Computed values

1. monoclinic HfO2(001) on amorphous SiO2, O atom (bonded to 3 Hf at 2.02 to 2.09 Å; 2.5 Å from the defect's centre; 3.3 Å into the monoclinic HfO2 from the interface) at an O vacancy (charge -2; 2.5 Å into the monoclinic HfO2 from the interface) in a stack: r2SCAN ΔSCF on HSE06 geometries (remark: atoms' shifts narrowly missed their lab check; one small model of the interface) O 1s XPS chemical shift from the mean line inside the monoclinic HfO2 layer of the defect-free stack -0.90 eV
2. an extra Ti atom in porous organosilicate glass (SiCOH) with two methyl groups to three Si, charge +1, mean over cells: HSE06 on r2SCAN geometries (remark: not checked against measurements; the glass is a bond-switching model; a lower path may be missing; an electronic state is unsure) E_m for migration 10 Å away from the lowest-energy site 1.82 eV
3. conversion of adsorbed Rh(CH2CHCH2)2 and adsorbed oxygen into adsorbed Rh(CH2CHCH2) and adsorbed CH2CH(CH2)O on Rh(100): r2SCAN+rVV10//rev-vdW-DF2 (remark: the same calculation in rev-vdW-DF2 missed its lab check; only an estimate, as no saddle converged) barrier height from the separately adsorbed reactants 1.39 eV
4. NH3* dissociation to NH2* and H* on the Ir(211) surface with 1.6 preadsorbed EtCp ligands per nm², slab cell with a surface area of 1.82 nm²: r2SCAN+rVV10//rev-vdW-DF2 (remark: the same calculation in rev-vdW-DF2 missed its lab check on clean surfaces' barriers) activation energy from the adsorbed reactant 0.95 eV, reverse barrier referenced to the products adsorbed separately 1.81 eV
5. dicobalt hexacarbonyl tert-butylacetylene adsorbed on bare Si0.5Ge0.5(100), with buckled dimers (p(2×2)), coverage 0.41 per nm², intact: r2SCAN+rVV10 (remark: partly dissociated, with a bond stretched by over 18%; one random arrangement of the alloy) total Bader charge summed over the adsorbate atoms, net of nuclear charge -1.49 e, ΔE_vac on adsorption 0.05 eV
6. a 5-atom Zn cluster on bare TaC(100), lowest form found, unreacted with the surface: r2SCAN+rVV10 (remark: this method missed its lab check; a larger cell may hold a lower, longer shape) binding energy per atom relative to isolated adatoms (positive = bound) 0.60 eV, detachment energy of one atom to an isolated adatom 0.65 eV, formation energy per atom with respect to bulk metal 0.38 eV, average binding energy per atom of the supported cluster, free-atom reference (positive = bound) 1.31 eV, E_3 + E_2 − E_N (adsorbed clusters, N the total number of atoms) 0.91 eV
7. gaseous IrH2, name: iridium dihydride: binary-encounter-Bethe (BEB) theory on G0W0 levels//ωB97X-D3(BJ) (remark: not checked against measurements) k_iz (Maxwellian, T_e = 2 eV) 6.1e-16 m³/s, k_iz (Maxwellian, T_e = 3 eV) 3.8e-15 m³/s, k_iz (Maxwellian, T_e = 5 eV) 1.9e-14 m³/s, k_iz (Maxwellian, T_e = 10 eV) 8e-14 m³/s
8. wurtzite AlN with Mg on 16.7% of the cation sites and Ti on 16.7% of the cation sites, (0001) film at +2% biaxial strain, one quasi-random Al32Mg8Ti8N48 cell, lowest unconstrained path found for polarization reversal in 48 formula units: DFT (PBEsol) (remark: not checked against measurements) energy barrier for polarization reversal 57.3 meV per formula unit
9. 4H-SiC, pair made of Ti substituting for Si and a Si antisite on the C site (TiSi–SiC), most stable geometry for each charge state: r2SCAN meta-GGA (remark: not checked against measurements) minimum eigenvalue of the elastic dipole tensor P(q = -1), electron chemical potential at the VBM (positive for a defect that expands the host) 20.4 eV, intermediate principal value of the elastic dipole tensor (positive = expansive) for charge state -1, Fermi level at the VBM 31.5 eV, highest elastic dipole principal value for the defect with charge -1, Fermi level at the top of the valence band (expansion positive) 33.5 eV
10. cubic OsSi (space group Pm-3m, no. 221), free-standing [110] nanowire (d = 0.56 nm), 8 atoms/cell, cell formula Os4Si4, 300 K, I ∥ wire axis: PBEsol on rescaled r2SCAN geometries (remark: not checked against measurements) Sharvin conductance 3.18 G₀, ballistic electrical conductance divided by cross-section area 1.01 ×10¹⁵ S/m², conductance per unit cross section relative to bulk in the ballistic limit 2.14, conductivity ratio σ/σ_bulk assuming equal, constant relaxation times 0.793, G↑/(G↑ + G↓) in the ballistic limit (↑ = majority spin) 42 %
11. cubic Al (space group Fm-3m, no. 225), random substitution of aluminum by copper, N_defects/N_sites = 12.0/100: DFT (PBEsol) typical spacing from one copper atom to the closest other copper atom 2.86 angstrom, typical nearest-neighbor distance from Cu to Al 2.69 angstrom, typical spacing from one aluminum atom to the closest other aluminum atom 2.75 angstrom
12. cubic ZnTe (space group F-43m, no. 216), C substituting for Zn (CZn), neutral point defects, number density 1·10²⁰ cm⁻³: PBEsol (partly with r2SCAN force constants) + T-matrix and Boltzmann transport (remark: the same calculation in r2SCAN missed its lab check; from a small supercell, whose images affect the defect strongly) mean inverse phonon lifetime at 0.5 THz from defect-induced force-constant changes alone 0.32 ns⁻¹, mean inverse phonon lifetime at 1 THz from defect-induced force-constant changes alone 12 ns⁻¹, mean inverse phonon lifetime at 1.5 THz from defect-induced force-constant changes alone 35 ns⁻¹, mean inverse phonon lifetime at 2 THz from defect-induced force-constant changes alone 24 ns⁻¹
13. Si52N56H16 supercell representing Si-rich amorphous SiN:H with 13 at% H, reaction Si-H + HCl → Si-Cl + H2 of one molecule with one Si-H bond, at one 1.5 Å bond picked for a low transition state and for a low product, with the attacked Si bonded to 1 H, 2 N and 1 Si, and the leaving H to 1 Si: r2SCAN on r2SCAN+rVV10 geometries (remark: barely checked against measurements; the glass is a bond-switching model; probably about 0.2 eV too low, to judge by coupled cluster on molecules) reaction barrier measured from the free molecule and the empty glass 0.49 eV, ΔE‡ relative to the molecule's lowest minimum beside the bond 0.57 eV
14. cubic ordered Mg0.75Cd0.25Te (space group P-43m, no. 215), Hf substituting for Mg (HfMg), ordered alloy: r2SCAN+rVV10 (remark: this charge state isn't settled) r_min(Hf–Te), charge state q = 0 2.78 angstrom, Hf dopant offset from the lattice site at q = 0 0.45 angstrom
15. zinc-blende ZnSe (space group F-43m, no. 216), I substituting for Se (ISe): r2SCAN with HSE06 band edges + a hydrogenic model with r2SCAN's band mass (remark: the host's gap may be too narrow; this method missed its lab check) donor level (0/+) above E_v 2.40 eV, donor level (0/+) below E_c 0.02 eV
16. reaction AlH3(N(CH3)3)* → AlH3* + N(CH3)3* on Ru(0001) precovered with 3.1 Me-amd per nm², 1.59 nm² cell, Me-amd: N,N'-dimethylacetamidinate: RPBE//rev-vdW-DF2 (remark: the barrier may be too high, as the path starts above the reactants' lowest state; the clean surface's cell may differ in width) ΔE_TS relative to the clean surface (gas-phase reference for both) 2.94 eV
17. α-cristobalite SiO2(101) with 4.9 single silanols per nm², band of the O-H stretch of weakly hydrogen-bonded OH bonded to Si (the higher in wavenumber of 2 such; 2 modes per cell) at the reacting site before the step O-SiMe3* + Al2Me6 → O-Al2Me5* + SiMe4 (earlier: SiMe3(NMe2) binds at O-H and loses NMe2 as HNMe2), 1.6 nm² cell: r2SCAN+rVV10 (remark: not checked against measurements) per-cell infrared absorption intensity for light polarized normal to the surface 1.4 km/mol
18. amorphous Al2O3 on an amorphous InGaZn4O7 substrate, O atom (bonded to 2 Al at 1.78 to 1.92 Å and 2 Zn at 2.02 to 2.15 Å; 2.7 Å from the defect's centre; 0.2 Å into the amorphous Al2O3 from the interface) at an O vacancy with added F (charge +1; 2.1 Å into the amorphous Al2O3 from the interface) in a stack: PBEsol ΔSCF on HSE06 geometries (remark: atoms' shifts narrowly missed their lab check; one small model of the interface) O 1s BE shift vs. the same atom without the defect 0.49 eV, initial-state part of the defect-induced O 1s BE shift (same atom, with vs. without the defect) 0.47 eV, contribution of final-state screening to the oxygen 1s XPS shift compared with the same atom without the defect 0.02 eV
19. amorphous In-Zn oxide (In:Zn = 5:1), H atom (neighbours In at 2.02 Å (which has 5 O), In at 2.13 Å (4 O), In at 2.40 Å (5 O); nearest O at 2.56 and 2.69 Å) at an O vacancy holding one H (charge +1; as H on metal; the missing O was bonded to 4 In; nearest metals In at 2.1 Å, In at 2.2 Å, In at 2.2 Å, In at 2.4 Å and In at 3.8 Å): HSE06 on r2SCAN geometries (remark: such values missed their lab check, which had only other elements; a learned potential made the glass; includes a lasting rearrangement of the glass) C_Q (e²qQ/h) of ²H 0.035 MHz, η_Q 0.08
20. beta-Ga2O3 (space group C2/m, no. 12), pair made of Zn substituting for Ga and Fe substituting for Ga (ZnGa–FeGa), charge -1, spin 5/2, on the Ga site with 4 O at a mean 1.84 Å and the Ga site with 6 O at a mean 2.00 Å, about C1 symmetry, nucleus: Fe with 6 O at 1.88 to 2.17 Å, part of the defect and with the most spin: DD-PBE0 on HSE06 geometries (remark: transition-metal guests' couplings missed their lab check; the orbital term is left out, and may be large) ⁵⁷Fe Fermi contact coupling -20.4 MHz, axial component T of the ⁵⁷Fe hyperfine tensor (A∥ = a_iso + 2T) 0.08 MHz
21. wurtzite ZnO(0001) capacitor with Ti(0001) electrodes under short-circuit boundary conditions, 8 cation planes thick, hcp Ti strained to fit the film, single domain: spin-polarized r2SCAN+rVV10 on geometries relaxed without spin (remark: the same calculation in HSE06 missed its lab check; an electrode reconstructed; an interface reacted; carriers spilled into the film in r2SCAN+rVV10, so barriers and fields reflect a pinned band edge, not the interface) electron barrier height for polarization directed away from the interface -0.87 eV, electron barrier height for polarization directed toward the interface -0.19 eV, hole Schottky barrier height with polarization pointing away from the interface 2.06 eV, Φ_p (P pointing toward the interface) 1.38 eV
22. C (space group Fd-3m), Mo on C's site, charge -1, spin 1/2, about D2d symmetry, nucleus: C with 4 C at 1.52 to 1.54 Å, 5.06 Å from the atom with the most spin, mean of 4 alike: DD-PBE0 on HSE06 geometries A_iso(¹³C) 2.87 MHz, anisotropic ¹³C HFC A_aniso (A∥ = A_iso + 2A_aniso) 0.15 MHz, Voronoi atomic spin population ρ 0.001 electrons
23. clean rutile GeO2(110) surface, etch step *GeBr2 + HBr(g) → *GeBr2-Br + H (on 1 O) (HBr splitting its H-Br bond; once the site has reacted with 2 HBr), A_cell = 1.07 nm²: r2SCAN+rVV10 (remark: not checked against measurements; sensitive to the slab's thickness) adsorption energy E_ads before reaction (negative = exothermic) -0.54 eV
24. Rh(CH2CHCH2)(CO)2* → Rh(CH2CHCH)(CO)2* + H* on Al/Rh-terminated RhAl(110) with 2.0 preadsorbed CH2CHCH2 per nm², slab cell with a surface area of 1.01 nm²: rev-vdW-DF2 length of the breaking C-H bond in the transition state 1.64 angstrom, abs(ν_imag) at the TS, rigid slab 781 cm-1, Q_ads^TS (Bader, net) -1.14 e, ZPE(TS) − ZPE(reactant state) -0.18 eV
25. gaseous Mo(NtBu)H, name: (tert-butylimido)hydridomolybdenum: binary-encounter-Bethe (BEB) theory on G0W0 levels//ωB97X-D3(BJ) (remark: not checked against measurements) 8 eV total electron ionisation (EI) cross-section 0.0453 Å², 10 eV total electron ionisation (EI) cross-section 0.629 Å², 12 eV total electron ionisation (EI) cross-section 1.82 Å², 15 eV total electron ionisation (EI) cross-section 4.31 Å², 20 eV total electron ionisation (EI) cross-section 8.99 Å², 30 eV total electron ionisation (EI) cross-section 15.2 Å²
26. cubic Sc2O3 (space group Ia-3, no. 206), pair made of the H interstitial and Mg substituting for Sc (H_i–Mg_Sc), charge 0, C1 symmetry, local vibrational mode: the 3rd highest of 3, a bend or wag of H across its bond to O: r2SCAN meta-GGA fractional contribution of the defect's hydrogen atom to the kinetic energy of the mode 0.94, fraction of the mode's kinetic energy on one O atom 1.01 Å from the defect H atom 0.03, vibration angle of the defect's H atom from a ⟨110⟩ direction 3 °
27. reaction Cu(CH3C(O)CHC(CH2)O)(acac)* → Cu(acac)* + CH3C(O)CHC(CH2)O* on Al/Cu-terminated η2-CuAl(001) (axes b < c < a), acac: acetylacetonate: harmonic transition-state theory on RPBE//rev-vdW-DF2 log10(k_f/s⁻¹) at 200 °C 3.8, log10(k_f/s⁻¹) at 300 °C 5.5, log10(k_f/s⁻¹) at 400 °C 6.7, log10 of the reverse reaction rate per site in s⁻¹ at unit coverages and 300 °C -0.1
28. Al(CH3)Cl2* dissociation to AlCl2* + CH3* on NiAl(100)-Al: harmonic transition-state theory on r2SCAN+rVV10//rev-vdW-DF2 (remark: the same calculation in rev-vdW-DF2 missed its lab check on barriers) log10(k_f/s⁻¹) at 200 °C 5.7, log10(k_f/s⁻¹) at 300 °C 6.8, log10(k_f/s⁻¹) at 400 °C 7.6, log10 of the reverse reaction rate per site in s⁻¹ at unit coverages and 300 °C 7.8, log10 of the probability of reaction per surface impingement from the gas at 300 °C 0.0
29. gaseous Pd(OH)(dmap), name: (1-dimethylamino-2-propoxo)(hydroxo)palladium: G0W0@ωB97X-D3(BJ)//ωB97X-D3(BJ) (remark: not checked against measurements) ionisation energy of occupied level 7, counted from the highest, degenerate levels grouped 11.6 eV, ionisation energy of occupied level 8, counted from the highest, degenerate levels grouped 12.4 eV, ionisation energy of occupied level 9, counted from the highest, degenerate levels grouped 13.0 eV, ionisation energy of occupied level 10, counted from the highest, degenerate levels grouped 13.7 eV, ionisation energy of occupied level 11, counted from the highest, degenerate levels grouped 14.1 eV, ionisation energy of occupied level 12, counted from the highest, degenerate levels grouped 14.4 eV
30. amorphous InGaO_x (In/Ga = 1/1), O atom (bonded to 2 In and 1 Ga; 3.22 Å from the defect) at an O vacancy (charge 0; the missing O was bonded to 2 In and 1 Ga; nearest metals Ga at 1.6 Å, In at 2.0 Å, In at 2.3 Å, In at 3.6 Å and In at 3.7 Å): HSE06 on r2SCAN geometries (remark: such values missed their lab check; a learned potential made the glass) ¹⁷O quadrupole coupling C_Q (eQV_zz/h) 4.07 MHz
31. bixbyite In2O3, Na substituting for In (NaIn), In site with C2 symmetry, charge state -2: HSE06 hybrid DFT smallest eigenvalue of the on-site force-constant matrix of Na 3.5 eV/Å², on-site force constant of Na along the intermediate principal axis 5.3 eV/Å², on-site force constant of Na along the stiffest direction 6.2 eV/Å²
32. hydroxylated (0001) slab of wurtzite ZnO (bridging OH: 5.6 nm⁻²), C atom (bonded to 3 H and Si; one of 2 alike) of intact adsorbed SiMe2(NMe2)2, surface coverage 0.92 nm⁻²: r2SCAN ΔSCF on r2SCAN+rVV10 geometries (remark: not checked against measurements; the slab has an unscreened polarization field; a bond of the surface opens) C 1s core-electron binding energy shift (ΔCEBE) from C with 3 H and one Si as bonded neighbors in an isolated Me2Si(NMe2)2 molecule -2.64 eV, C 1s XPS binding energy shift due to initial-state effects, relative to C attached to 3 H and Si in bis(dimethylamino)dimethylsilane (BDMADMS) vapor -1.51 eV, final-state screening contribution to the C 1s core-level shift vs C bound to 3 H and one Si in gaseous bis(dimethylamino)dimethylsilane -1.13 eV